First-principles data

DFT (r2SCAN) run on IrNaO6Sr3 [R-3c, rhombohedral] finished: exothermicity of the CO2 uptake reaction = 2.00 eV per molecule, CO2 mass uptake (step 1) = 17.2 %
r2SCAN+rVV10 run on BiO6Ra2Y [Fm-3m, cubic], species: CO2 finished: exothermicity of the CO2 uptake reaction = 1.68 eV per molecule, CO2 mass uptake (step 1) = 10.4 %